Computed values

| crystal | space group | functional | result |
|---|---|---|---|
| CoAuSi2 | Pmc21 | DFT (PBE) | N(E) within ~0.2 eV of EF 0.329 states/eV per atom; shear modulus (VRH average) 67.49 GPa; aggregate Young's modulus Y (VRH) 175.7 GPa |
| hexagonal WN | P63mc | DFT (PBE) | N(E) within ~0.2 eV of EF 0.673 states/eV per atom; Fermi-surface average of vF 3.985 10⁵ m/s |